{"formula": "BC2N", "sg": "Pmm2", "case": "+1.5% uniaxial strain along [010]", "xc": "GW (G₀W₀@PBE)", "calculated bandgap energy [eV]": 3.04, "observed": "unstrained BC2N (phase not stated): band gap = 2.0 eV"}
{"formula": "ZnSc2S4", "sg": "Fd-3m", "xc": "PBEsol", "hole effective mass (harmonic mean over directions) [mₑ]": 0.392}
{"formula": "GaScO₃", "sg": "R32", "xc": "MACE-MPA-0 (machine-learned potential)", "remark": "without LO-TO splitting", "top zone-centre optical mode [cm⁻¹]": 628}
{"formula": "ScTaO₄ (scandium tantalate)", "sg": "P4̄m2", "case": "at 7.5 GPa", "xc": "PBEsol", "calculated direct band gap [eV]": 3.129}